Sc3Cu (space group Immm), (010)-oriented surface, 9.5-Å-thick slab / r²SCAN / surface energy 1.18 J/m^2
ordered GaAs0.875Sb0.125 (space group P3m1), V_{As}^0 (site 4 of 7), 48-atom simulation cell, with respect to the elemental phases / r²SCAN (remark: doubtful) / formation energy 3.54 eV
ordered Cs0.2Rb0.8Br (space group Immm) / PET-MAD-S 1.6 (machine-learned potential) / formation energy -2.10 eV atom⁻¹
scheelite-type ScVO4 (space group I41/a), Ta_{V}, 1/8 substitution / r²SCAN / unit-cell edge length a 4.877 angstrom / lattice parameter c 10.60 angstrom / average nearest-neighbor distance at the 4-coordinate dopant site 1.868 angstrom / lattice volume change on a per-atom basis 0.859 %
TiMo6Al (space group Pm-3) / r²SCAN / unit-cell edge length a 4.989 angstrom
VAu3 (space group P4/nmm), (101)-oriented surface, 9.1-Å-thick slab / HSE / mean density of states in a window of roughly ±0.2 eV centred on EF 0.388 states/eV per atom
BaAs2P (space group C2/m), S_{P}, 1/8 substitution / HSE / calculated largest spacing between adjacent energy levels near the Fermi level 0.486 eV / calculated HOMO-LUMO energy gap ΔEHL 0.000 eV
ordered WSe0.5Te1.5 (space group P21/m), two-dimensional (2D) nanosheet, layer count 2 / GW (G0W0 from PBEsol) / calculated direct band gap 1.528 eV
Ba2InTe4 (space group P21/m), (001)-oriented surface, 9.3-Å-thick slab / SCAN+rVV10 / mean density of states in a window of roughly ±0.2 eV centred on EF 0.071 states/eV per atom
Y4In2O (space group I4/mmm) / HLE17 / mean density of states in a window of roughly ±0.4 eV centred on EF 0.635 states/eV per atom
Cd2HgZnS4 (space group I-4), V_{Hg}^0, 32-atom simulation cell, with respect to the elemental phases / r2SCAN+D4 / formation energy 3.28 eV
Ca4Sb2S (space group I-42d), neutral H interstitial, 28-atom cell, from the pure elements / BLYP (remark: doubtful: it includes the strain energy of another functional's geometry) / formation energy 0.46 eV